DFT results

crystal	functional	remark	Ec − EF at the interface [eV]	EF − Ev at the interface [eV]
film of orthorhombic ScGe2(010) on cubic Rb2S(110)	r2SCAN+rVV10 with HSE06 band edges	this method failed a lab check: a barrier's change between two metals on one substrate	0.85	2.11